DFT results

Compound & Space group & Case & Theory & Result \\
\hline
Cs2Rb2OAt2 & I4/mmm & (100) face, t_film = 8.5 Å & r2SCAN+D4 & specific surface energy 0.20 J m-2 \\
Mn2CoAl & F-43m & Au replacing Co, sublattice concentration 1/8 & r2SCAN+rVV10 & computed HOMO-LUMO gap 0.000 eV \\
MnFe2PdNi2 & P4/mmm & - & r²SCAN & net magnetic moment μ 1.95 μB/atom \\
two-layer pseudowollastonite (monocalcium silicate) & - & Sb replacing Si (site 1 of 2), sublattice concentration 1/6 & SevenNet-0+D3(BJ) (machine-learned potential) & substitution energy 6.06 eV \\
YSc2In2N5 & I4/mmm & - & PBEsol & average electron effective mass 0.32 mₑ \\
GaAlSe3 & Cmc21 & 2D slab, 3L & rVV10 & ionization energy 6.04 eV \\
ZrNi2Si3 & C2/m & - & TASK & near-Fermi-level density of states (DOS, window half-width ≈ 0.4 eV) 0.335 states/eV per atom \\
InSnI3 & R-3 & (0001) face, t_film = 7.8 Å & PBEsol & specific surface energy 0.10 J m-2 \\